Computed values

## Sc₂OIBr [C2/m]
r2SCAN+D3(BJ) results
mean distance from the Sc site to its first shell of neighbours: 2.119 Å

## Sc₈Co₄SnSb₃ [Cm]
DFT (PBEsol) results
mean distance from the Sc site to its first shell of neighbours: 2.710 Å

## Sc₃Te₂S₂ [C2/m]
DFT (PBEsol) results
mean distance from the Sc site to its first shell of neighbours: 2.533 Å

## Sc₃AsS₃ [P2₁/m]
DFT (PBEsol) results
mean distance from the Sc site to its first shell of neighbours: 2.638 Å

## CdSc₂SiO₆ [R3]
r2SCAN meta-GGA results
remark: doubtful: the result may have an error that comes from the set-up or the analysis
mean distance from the Sc site to its first shell of neighbours: 2.130 Å

## Sc3SbSTe5 [R3m]
r2SCAN+D3(BJ) results
remark: doubtful: the result may have an error that comes from the set-up or the analysis
mean distance from the Sc site to its first shell of neighbours: 2.848 Å